DFT results

Q: What does HSE06 on r2SCAN geometries give for an O atom (bonded to 2 In, 1 Ga and 1 Zn; 3.33 Å from the defect) at an O vacancy (charge +2; the missing O was bonded to 3 In and 1 Zn; nearest metals Zn at 2.1 Å, In at 2.5 Å, In at 2.6 Å, In at 2.8 Å and Zn at 3.1 Å) in In-Ga-Zn oxide (amorphous, 5:1:3 metal atomic ratio) (remark: such values missed their lab check; a learned potential made the glass; includes a lasting rearrangement of the glass)?
A: The C_Q(¹⁷O) is 3.14 MHz.